Computed values

* FePdNi₆ (P4/mmm): PET-OMat-S (machine-learned potential) (remark: without LO-TO splitting) highest-frequency Γ mode without LO–TO splitting 277 1/cm
* CsCl-type CsAu, +2.4% uniaxial strain along [001], other dimensions held: PBE+D4 (remark: without LO-TO splitting) highest-frequency Γ mode without LO–TO splitting 54 1/cm
* Rb₂NiTe₂ (Immm): MACE-MPA-0 (machine-learned potential) (remark: without LO-TO splitting) highest-frequency Γ mode without LO–TO splitting 223 1/cm
* TaNb₂C₃ (R32), -1.5% uniaxial strain along [0001]: PBEsol (remark: without LO-TO splitting) highest-frequency Γ mode without LO–TO splitting 548 1/cm
* CoPtNi6 (Fm-3m): PET-OMat-S (machine-learned potential) (remark: without LO-TO splitting) highest-frequency Γ mode without LO–TO splitting 292 1/cm
* TaNbMoP3 (R3): PBEsol (remark: without LO-TO splitting) highest-frequency Γ mode without LO–TO splitting 396 1/cm
* Mg3ZnO4 (Cmmm): PET-OMat-S (machine-learned potential) (remark: without LO-TO splitting) highest-frequency Γ mode without LO–TO splitting 546 1/cm
* Ti3VGe4Si4 (Imm2): MACE-MPA-0 (machine-learned potential) (remark: without LO-TO splitting) highest-frequency Γ mode without LO–TO splitting 270 1/cm
* HfZrO₄ (Cmmm): PET-OMAD-S (machine-learned potential) (remark: without LO-TO splitting) highest-frequency Γ mode without LO–TO splitting 761 1/cm
* InAl₂P₂As (Imm2): GFN1-xTB (tight binding) (remark: without LO-TO splitting) highest-frequency Γ mode without LO–TO splitting 410 1/cm
* Sc₃AlO₆ (R3): SevenNet-l3i5 (machine-learned potential) (remark: without LO-TO splitting) highest-frequency Γ mode without LO–TO splitting 645 1/cm
* Sr₂SnZrO₆ (I4/m): MACE-MPA-0 (machine-learned potential) (remark: without LO-TO splitting) highest-frequency Γ mode without LO–TO splitting 728 1/cm